hybrid DFT (HSE06) run on diamond-cubic Ge (Fd-3m), Sn on Ge's site next to interstitial H, at the measured lattice, charge 0, spin 1/2, about C3v symmetry, nucleus: H with 1 Ge at 1.64 Å, part of the defect, 4.48 Å from the atom with the most spin (remark: this charge is never the stable one; sensitive to the k-mesh) finished: eigenvalue of A(¹H) closest to zero = 304 MHz, ¹H hyperfine parameter A_2 (principal values ordered by magnitude) = 305 MHz, largest-magnitude principal value of the ¹H hyperfine tensor = 305 MHz